monoclinic ZrO₂ (P2₁/c, no. 14), Ir-on-Zr substitution, total spin moment of 3 μB in the +2 charge state and 2 μB in the +1 charge state by r2SCAN (remark: the spin is unsure; such values missed their lab check) -> relaxation energy in charge state +2, from the equilibrium geometry of charge state +1 0.68 eV, S (q = +2, from the q = +1 geometry) 13, effective phonon frequency ħΩ for charge state +2 in the +2/+1 configuration coordinate diagram 42 meV, relaxation energy in charge state +1, from the equilibrium geometry of charge state +2 0.74 eV, S (q = +1, from the q = +2 geometry) 14, effective phonon frequency ħΩ for charge state +1 in the +2/+1 configuration coordinate diagram 42 meV
As₂Se₃ glass, one Ar atom, single-cell bottleneck, center-to-nearest-atom distance 2.15 Å in the pristine glass, closest approach 3.10 Å between Ar and Se, evaluated at the transition state by r²SCAN+rVV10 (remark: a learned potential made the glass; one of the path's saddles is unconfirmed, so the barrier may be too low; a lower path may be missing; the top is approximate, as no saddle converged) -> q_Bader(Ar) -0.05 e, displacement of the most displaced atom of the amorphous host 1.26 Å, distortion energy of the glass matrix 0.77 eV
the aqueous cleavage of the Ge-Ge bond of GeH2(GeH3)-GeH3 (a cluster model of germanium) by HF2⁻, 2 further explicit waters, etchant at 1 mol/L, direct path with no adduct by PBE0-D3(BJ)/SMD//B3LYP-D4 (remark: this method missed its lab check) -> G_rel of the reactant complex (RC) at 25 °C, with the infinitely separated reactants set to zero 29.6 kJ/mol, Gibbs energy of the transition state relative to the separated reactants (2 Ge-F bonds form, Ge-Ge breaks and H transfer, 25 °C) 155.9 kJ/mol, ΔGPC relative to isolated reactants (T = 25 °C) 51.9 kJ/mol
SiF₃N(CH₃)₂* dissociation to SiF₂N(CH₃)₂* and F* on C54-phase TiSi₂(131) with mixed Si/Ti termination (indexed with a < b < c) by RPBE//rev-vdW-DF2 (remark: not checked against measurements) -> reaction energy relative to isolated adsorbed species, without coadsorbate interactions -1.33 eV
the intermediate in the aqueous cleavage of the In-N bond of InF2(H2O)-NHIn(OH)2(H2O) (a cluster model of InN) by H2O2 (keeping its O-O bond), 3 further explicit waters, etchant at 1 mol/L, a path on which the metal first binds the new group; at this point: with the bond whole and a new group other than water on the metal by ωB97M-V/SMD//B3LYP-D4 -> In(central)–N(leaving) Wiberg index 0.43, net atomic charge of the indium centre from intrinsic atomic orbitals 1.58 e, IAO charge on the leaving N -1.01 e
amorphous In-Ga-Zn-O (In:Ga:Zn = 2:1:3), Ga atom (bonded to 4 O at 1.83 to 1.91 Å), defect-free quenched configuration #3 by LAK on r²SCAN geometries (remark: such values missed their lab check; a learned potential made the glass) -> ⁷¹Ga quadrupolar coupling constant C_Q 11.6 MHz
*O₃ → *O₂ + *O on Rh(211) predosed with chlorine to 5.6 atoms nm⁻², cell cross-section 1.07 nm^2 by rev-vdW-DF2 (remark: this method missed its lab check on clean surfaces' barriers; an adsorbed state may be short-lived; no saddle, as the path falls straight to the products; a reactant or product has no intact minimum) -> energy of the highest point on the proposed reaction path with respect to the isolated adsorbed products 1.30 eV
short-circuited MIM structure (insulator: wurtzite AlN(0001), electrodes: TiC(110)), B1-phase TiC strained in plane to the film's lattice parameters, 8 cation layers in the film, monodomain by RPBE on r²SCAN+rVV10 geometries (remark: not checked against measurements; an electrode reconstructed; an interface reacted) -> electric field across the film thickness (negative when opposing the polarisation) -2.3 MV/cm
hydroxylated m-HfO₂(1̄11) (2.3 terminal OH nm⁻², 2.3 bridging OH nm⁻²), reaction O-H* + O-Ga(OH)2* → (O)2Ga(OH)* + H2O (condensation; following O-H* + GaMe3 → O-GaMe2* + CH4 and then O-GaMe2* + H2O → O-GaMe(OH)* + CH4 and then O-GaMe(OH)* + H2O → O-Ga(OH)2* + CH4; the grafted Ga is bonded to one O and one OH of the surface), periodic surface cell, 1.31 nm² by RPBE//r²SCAN+rVV10 (remark: not checked against measurements) -> reaction energy to the separated products 1.79 eV, reaction energy ΔE before by-product desorption, products adsorbed 1.11 eV, desorption energy of the gaseous product 0.68 eV
V_As with 2 F added near the interface of Al₂O₃ on Ga-terminated GaAs(001), 1.7 Å below interface 1 on the GaAs side, top Al₂O₃/cation-terminated GaAs(001) interface by TASK (remark: one site in one model; a metastable level in HSE06; the same calculation in HSE06 missed its lab check) -> ε(+1/0) − E_VBM, GaAs 0.80 eV, ε(0/-1) − E_VBM, GaAs 0.50 eV
gaseous GaMe(AsH3), name: (arsine)(methyl)gallium by G0W0@ωB97X-D3(BJ)//ωB97X-D3(BJ) (remark: not checked against measurements) -> binding energy of occupied level 8 counted down from the HOMO, degenerate levels counted once 25.3 eV
short-circuited capacitor of tetragonal P4mm PbTiO₃(001) with VN(001) electrodes, 16 cation planes thick, ending in TiO2 below and PbO above, rock-salt VN strained to fit the film, abrupt single-domain model, polarized toward the top interface by r²SCAN+rVV10 (remark: not checked against measurements) -> avg. out-of-plane polar cation–anion offset (bulk) 0.41 Å
unmodified RuAl (110) surface, ordered monolayer of the alkyne C10H18 (R-C≡CH → RCC* + ½ H2, R = octyl), 2-molecule cell, 5.32 molecules/nm² by rev-vdW-DF2 (remark: this kind of calculation missed its lab check; r2SCAN+rVV10's magnetism here may be an artefact; such changes were mostly too negative) -> Φ_coated − Φ_uncoated -1.31 eV
HBr adsorbed on β-Si3N4(0001) with 6.0 Si-H and 6.0 NH per nm², coverage 0.67 per nm², intact by ωB97M-V//r²SCAN+rVV10 (remark: not checked against measurements; at best metastable, as a reacted form is lower in r2SCAN+rVV10) -> Ead (negative values indicate attraction to the surface) -0.25 eV
SiH₂I₂ adsorbed on Si-terminated tetragonal MoSi₂(112) precovered with 1.8 C₆H₆ per nm², cell cross-section 1.65 nm^2 by RPBE//rev-vdW-DF2 (remark: the same calculation in rev-vdW-DF2 missed its lab check on clean surfaces) -> adsorption energy, with more negative values meaning stronger binding 0.42 eV
the aqueous cleavage of the B-N bond of B(NH2)(OH)-NHB(NH2)2 (a cluster model of boron nitride) by HF with H3O⁺, 3 further explicit waters, etchant at 1 mol/L, its parts already together, associative path by r²SCAN-D4/SMD//B3LYP-D4 (remark: this method missed its lab check; no saddle was found, so a constrained structure stands in for it) -> free energy of the third transition state (B-N bond breaking) with respect to the isolated reactants at 25 °C -23.5 kJ/mol
otherwise clean (110)-oriented InAs surface, reaction AsH3(g) + Cl* → AsH2* + HCl(g) (exchange with a surface group; the molecule's H atom bonds to the surface group's Cl atom, and the rest of the molecule stays on the surface) at a surface In atom, neighbouring As atom carrying H, lateral cell area 1.57 nm² by ωB97M-V//r²SCAN+rVV10 (remark: not checked against measurements; no saddle was found) -> activation energy with respect to the adsorbed reactant 1.45 eV
bare Al(111), band of the Ru-C stretch of C bonded to O and Ru (mixed with the skeletal bend at C bonded to three C and Ru; skeletal bend at Ru bonded to three Al and six C; one mode per cell) at the reacting site after the step Ru(dmbd)(CO)3 → Ru(dmbd)(CO)2* + CO* (dmbd = 2,3-dimethylbutadiene), 1.1 nm² cell by r²SCAN+rVV10 (remark: the product may have lower forms) -> bond length averaged over the stretching bonds 1.890 Å, bond-projected interatomic force constant in Cartesian coordinates 10.3 eV/Å², relative contribution of the named vibration to the band 25 %
cleavage of the Si–Cl bond in Si(SiH₃)₃–Cl (a cluster model of halogen-etched silicon) by HF in aqueous solution, 1 explicit waters beyond the reactants, c(etchant) = 1 mol/L, associative by DLPNO-CCSD(T)/CBS//B3LYP-D4 plus ωB97M-V/SMD solvation (remark: this method missed its lab check) -> Gibbs energy of activation at 25 °C taken as the largest increase from the reactants or any preceding minimum 57.4 kJ/mol, common logarithm of the transition-state theory (TST) rate per bond per second in 1 molar etchant at 25 °C 2.7
a single Ni adatom on Ti(0001) under 1.5% of biaxial compression by transition-state theory on RPBE with PBEsol's prefactor (remark: not checked against measurements; only a scale, as the barrier is under 3 kT) -> hop frequency per pathway in the easiest direction at 400 °C 1.9e+11 s⁻¹
amorphous In-Ga-Zn-O (In:Ga:Zn = 1:3:6), Ga atom (neighbours O at 1.83, 1.83, 1.85 and 1.93 Å; nearest metal Ga at 3.01 Å; 2.48 Å from the defect) at interstitial H (charge +1; as a hydroxyl; nearest metals Ga at 2.4 Å, Ga at 2.5 Å, Zn at 2.8 Å, In at 3.4 Å and Zn at 3.5 Å) by LAK ΔSCF on r²SCAN geometries (remark: not checked against measurements; a learned potential made the glass; without the cell's charged background, about 0.2 eV higher per unit of positive charge) -> Ga 2p XPS binding energy shift vs. the mean over Ga atoms in the defect-free film 0.43 eV
β-Ga₂O₃, In-on-Ga substitution next to a Ga-site vacancy, charge -2, spin 1/2, on the Ga site with 4 O at a mean 1.84 Å and the Ga site with 6 O at a mean 2.00 Å, about Cs symmetry, nucleus: Ga with 6 O at 1.91 to 2.11 Å, 1.97 Å from the atom with the most spin, mean of 2 alike by PBEsol on HSE06 geometries (remark: the isotropic part lacks core polarization) -> isotropic hf interaction constant a of ⁶⁹Ga -91.6 MHz, anisotropic part (A∥ − a_iso)/2 of the ⁶⁹Ga hyperfine interaction -0.32 MHz
Ti_Si substitution at the CSL Σ5 (210)[001] symmetric tilt boundary in CaF2-structured NiSi₂, area per solute atom of 1.30 nm² by PBEsol (remark: not checked against measurements; the fracture surfaces are metastable; the cut leaves faces that lie above the crystal's plain ones) -> Rice-Wang change in work of separation per solute atom, solute at its most stable site on either fracture surface (negative if embrittling) 0.26 eV
single Ag atom adsorbed on a two-monolayer pseudomorphic Ag film on Mo(110) by PBEsol (remark: not checked against measurements; the added element's arrangement is assumed) -> exchange-mechanism migration barrier of the adatom at the surface 0.900 eV
adsorbed cyclo[C(CHCH₂)CHCHCHCH] on the Al-terminated Ni₂Al₃(101̄1) surface by r²SCAN+rVV10//rev-vdW-DF2 (remark: the same calculation in rev-vdW-DF2 missed its lab check) -> ΔEf [CH₄(g)/H₂(g) reference] 6.63 eV
α-quartz GeO₂ (P3₁21, no. 152), Ag-on-Ge substitution, Δμi = 0 for all elements, relative to the elemental phases by rev-vdW-DF2 with HSE06 band edges (remark: not checked against measurements) -> formation energy with the Fermi level at midgap 7.73 eV, favoured charge state with the Fermi energy at the middle of the band gap -1 e
beryllium and hafnium co-doped AlN, hexagonal BN-like polymorph with planarity enforced, 12.5% and 12.5% of cation sites respectively, fully relaxed, single Al₃₆Be₆Hf₆N₄₈ SQS by PBEsol (remark: not checked against measurements) -> a lattice parameter 3.316 Å, c-axis length 4.259 Å
HfZrO₄ (Pc, no. 7), Au-on-Hf substitution, total spin moment of 0 μB in the +1 charge state and 1 μB in the 0 charge state by DD-r²SCAN (remark: such barriers missed their lab check, and real ones can be far lower) -> Marcus activation energy for electron capture by the defect in charge state +1 1.58 eV
[Zn(C₃H₄N₂)₃(H₂O)₃]²⁺(aq), octahedral, singlet, ligand bound by 3 ring N, protonated at ring N ×3; ligand, in any protonation state: imidazole by ωB97M-V/SMD//B3LYP-D4 with no outer waters -> Zn–N(ring) Wiberg bond index 0.15, Zn–OH2 Wiberg bond index 0.08
shorted SrVO₃(001)/PbZr₀.₅Ti₀.₅O₃(001)/SrVO₃(001) MFM stack (tetragonal P4mm ferroelectric, SrO electrode termination), 17 cation planes thick, ending in (Zr,Ti)O2, ordered alloy, cubic perovskite SrVO3 strained to fit the film, abrupt single-domain model, at the interface that the polarization points away from by r²SCAN+rVV10 (remark: not checked against measurements) -> interplanar distance from the film's interfacial cation layer to the nearest electrode plane 2.14 Å, Δz_buckling (first electrode layer) 0.28 Å, QTAIM charge per unit area on the closer half of the electrode 2.52 e/nm², average net Bader charge of the outermost O in the film -1.33 e, largest outward offset of the film's O from its terminal cation layer 0.34 Å
LiF(100), ligand transfer F* + SnCl2 → Cl* + SnFCl, which hands Cl to a top Li atom (originally bonded to 5 F), 1.18 nm² cell by ωB97M-V//r²SCAN+rVV10 (remark: not checked against measurements; the product has a lower form) -> reaction energy from the separated reactants to the separated products 2.16 eV
CdTe (F4̄3m, no. 216), V_Cd at the Cd core of the 30° Shockley partial dislocation, Burgers vector 1/6⟨112⟩, line along ⟨110⟩, glide plane (111), core structure: glide set, unreconstructed, one defect per 18.5 Å of line by r2SCAN (remark: not checked against measurements) -> (0/-1) transition level above the bulk valence band maximum for the defect in bulk material 0.14 eV, (-1/-2) transition level above the bulk valence band maximum for the defect in bulk material 0.30 eV